First-principles data

[HISS] O vacancy with added H and F near the interface of orthorhombic Hf0.5Zr0.5O2(100) on amorphous SiO2, located 0.7 Å inside the orthorhombic Hf₀.₅Zr₀.₅O₂ layer from interface 1 (remark: one site in one model; its depth differs with its charge; not checked against measurements): E_b relative to isolated H and F atoms (positive if bound), charge state q = 0 before and after binding = 9.10 eV